First-principles data

[vdW-DF3-opt2] CuIrMg4 in I422, No. 97, external pressure of 5 GPa: volume = 16.9 Å³ per atom
[HISS] In2Ni4Au2BC in I4/mmm, No. 139: density of states within about 0.2 eV of the Fermi level = 0.244 states/eV per atom
[PBEsol] Zn2Rb2OSe2 in C2/m, No. 12, [100] axis strained uniaxially by +1%: static dielectric constant = 10.3
[MS2] SrCo2Pb2 in I4/mmm, on the lattice of SrCo2Sn2: density of states within about 0.2 eV of the Fermi level = 0.368 states/eV per atom
[r²SCAN+SOC] In3PS3 in Cm, on the lattice of In3AsS3: computed smallest direct gap = 0.890 eV
[r²SCAN+D3(BJ)] Pt2TiSe6 in P-3m1, No. 164, external pressure of 6 GPa: lowest optical phonon at the zone centre (negative if imaginary) = 42.06 cm⁻¹
[AM05] ordered ScMg0.5Zn0.5 in P4/mmm, No. 123: computed band gap = 0.00 eV
[PBEsol] Ga5RhZr3 in P-62m, No. 189: bulk modulus = 139 GPa
[HISS] RuPtCuAl3 in I4/mmm: computed band gap = 0.00 eV
[LDA] Sc3MgC in Pm-3m, No. 221: density of states within about 0.2 eV of the Fermi level = 1.378 states/eV per atom, shear modulus (Hill average) = 56.07 GPa, Young's modulus (Hill average) = 140.4 GPa, elastic constant C11 = 159.1 GPa, elastic constant C12 = 61.70 GPa, elastic constant C44 = 61.59 GPa
[r²SCAN+SOC] YAl5 in P4/mmm, No. 123: volume = 18.9 Å³ per atom
[PBEsol] GaPt2CaGe in I4mm, No. 107: bulk modulus = 107 GPa